First-principles data

Ca3Ga2O6 (Pmc21) by HSE06 hybrid DFT → computed least direct gap 4.58 eV
SrZr(BO3)2 (R-3) by r2SCAN0 → computed least direct gap 7.75 eV, density 4.07 g/cm³, energy above competing phases 3 meV/atom